BaMn2O4 [P21/m, monoclinic] | r2SCAN+rVV10 | E_f: -2.46 eV atom⁻¹
Ra2AuScO4 [P4/mmm] | r2SCAN meta-GGA | E_f: -2.68 eV atom⁻¹